Calculated properties

rVV10 run on Mn2GeBr6 (C2/m), sheet, 1 layer finished: ionization potential (IP) = 6.15 eV
r2SCAN+D3(BJ) run on HfZr2TaSe8 (P2/m), neutral Zr vacancy (site 1 of 2), 24-atom cell finished: D(E) averaged from about 0.4 eV below to about 0.4 eV above EF = 0.528 states/eV per atom
HSE06 run on In2AlF6(010) surface (C2/m, no. 12), 7.2 Å film finished: D(E) averaged from about 0.2 eV below to about 0.2 eV above EF = 0.047 states/eV per atom
HSE06 run on CdS(11-20) surface (R3m, no. 160), 8.2 Å film finished: computed energy gap = 2.79 eV [experimental value: bulk CdS (phase not stated): band gap 2.4 eV (bulk macrocrystals)]
HSE06 run on Hf2MoPd(110) surface (P4/mmm, no. 123), 9.3 Å film finished: D(E) averaged from about 0.2 eV below to about 0.2 eV above EF = 0.675 states/eV per atom
r²SCAN run on ordered CdS0.5Se0.5(110) surface (I4_1/amd, no. 141), 3.9 Å film finished: E_surf = 0.46 J m⁻²
HSE06+D3(BJ) run on TaCoTe2 (P21/c) finished: computed energy gap = 0.00 eV
GGA-PBEsol run on CaAg2Ga2 (P4/nmm), neutral Ga vacancy (4-fold site), 30-atom cell, from the pure elements finished: ΔEf = 1.09 eV